Computed values

Calculations on Ca2RaSb2(10-11) surface (space group No. 164) (d_slab = 11.9 Å) with HSE06 yield a computed energy gap of 1.9 eV.
Calculations on Ga3Zn6Sr2(10-10) surface (space group No. 189) (d_slab = 20.0 Å) with r²SCAN+D3(BJ)-ATM yield a computed energy gap of 0.0 eV.
With r²SCAN+D3(BJ), we obtain for NbS2 (space group No. 8) a computed energy gap of 0.0 eV. In experiments on NbS2 (2H, P63/mmc), the band gap is 0 eV (a metal, no gap).
With HISS+SOC, we obtain for Cd2MgSTe2 (space group No. 8) a computed energy gap of 2.1 eV.
With r²SCAN, we obtain for a 2D form of PtSn2Se6 (space group No. 12) (2L) a computed energy gap of 1.1 eV.
Calculations on Al2CuAgS4(100) surface (space group No. 121) (d_slab = 10.6 Å) with HSE06 yield a computed energy gap of 1.8 eV.
With PBEsol, we obtain for SnIn(11-20) surface (space group No. 187) (d_slab = 14.6 Å) a computed energy gap of 0.0 eV. Measurements on bulk SnIn (phase not stated) find a band gap of 0 eV (a metal, no gap).
Calculations on a (311)-oriented film of Li2O (~14 Å thick, outermost Li replaced by Cu) with r²SCAN yield a computed energy gap of 2.2 eV.